Simulation summary

Within r2SCAN+rVV10, RbBaVS4 (space group P21/m) is found to have a rubidium 4p occupation number per atom of 6.0, an occupied Rb 4p band centre relative to the VBM of -9.88 eV, a barium 5p occupation number per atom of 6.0, an occupied Ba 5p band centre relative to the VBM of -11.93 eV, a vanadium 3d occupation number per atom of 3.7 and an occupied V 3d band centre relative to the VBM of -2.32 eV. Within r2SCAN, Ag₄Sr₃Zn₄ (space group #71) is found to have a reflectance at a wavelength of 450 nm of 72 %, a reflectance at a wavelength of 550 nm of 71 %, a reflectance at a wavelength of 633 nm of 73 % and a reflectance at a wavelength of 650 nm of 74 %.